{"formula": "triclinic Mg2AgLi3C4O12", "sg": "No. 1", "xc": "r2SCAN+rVV10", "remark": "doubtful: it includes the strain energy of another functional's geometry", "excess enthalpy over a mechanical mixture of R-3 Ag2MgC2O6 and R-3 Li2MgC2O6 [meV atom⁻¹]": 22.90}